PBEsol gives CaCu3SiGe3O12 (R-3) an average volume per atom of 9.2 A^3/atom.
r2SCAN gives a neutral missing B atom in Ba2SrB2O6 (#12) (33-atom cell, from the pure elements) an energy of formation of 10.99 eV.
r2SCAN gives the (0 1 0) surface of MnVSb2O8 (#65) (9.8 Å film) a mean density of states in a window of roughly ±0.2 eV centred on EF of 0.186 states/eV per atom, a spin polarisation near the Fermi level of 99.87 % and a maximum local spin moment of 3.691 μB.
In experiments on BaB6 (Pm-3m), the formation enthalpy is -79.6 kcal/mol, or -0.493 eV/atom (298 K). PET-OMat-S (machine-learned potential) gives BaB6 (#221) a formation energy from the elements of -0.40 eV/atom.
r2SCAN predicts that a Nb-on-vanadium substitution in TiV2Si6 (#21) (1 in 8) has a length of lattice vector a of 4.625 Å, a cell length b of 7.982 Å, a unit-cell parameter c of 6.411 Å, a ⟨dNN⟩ (dopant site, 10-fold coordination) of 2.656 Å and a relative change in volume per atom of 1.440 %.
r²SCAN+rVV10 gives the (0 1 0) surface of In3Al2NP4 (#8) (7.8 Å film) a VBM depth below vacuum of 5.70 eV.
HSE06 gives Ba2Ca7 (#162) a mean density of states in a window of roughly ±0.2 eV centred on EF of 0.994 states/eV per atom.
HSE06 gives the (1 0 0) surface of Tl2ZnSiTe4 (#121) (12.5 Å film) a ⟨dNN⟩ of 2.770 Å, a vertical distance between the film's topmost and bottommost nuclei of 11.30 Å and a minimum interatomic distance of 2.507 Å.
r2SCAN gives a Sb-on-Nb substitution (next to 1 C and 5 N) in Ti5Nb3C2N6 (#6) (1 in 6) a ΔE_sub of 6.60 eV.
In the lab, undoped Ru2Ge3 (tetragonal high-temperature phase, P-4c2) shows a band gap of 0.34 eV (high-temperature phase, gap derived from resistivity, resistivity vs temperature). DSH gives a W-on-Ru substitution (site 1 of 3) in tetragonal Ru2Ge3 (1 in 16) (remark: doubtful: the moment doesn't fit the electron count, so bands are partly filled on this k-mesh) a calculated largest energy gap near the Fermi level of 0.393 eV, a calculated HOMO-LUMO energy gap ΔEHL of 0.000 eV, a total magnetic moment per cell of 1.75 μB and a maximum local spin moment of 0.736 μB.
r²SCAN+rVV10 predicts that rhombohedral KNbO3 (#160) has a calculated largest energy gap near the Fermi level of 2.636 eV and a calculated HOMO-LUMO energy gap ΔEHL of 2.636 eV.
v2-sregTM gives the (1 0 0) surface of Y2HfRh2 (#127) (6.9 Å film) a work function of 3.41 eV.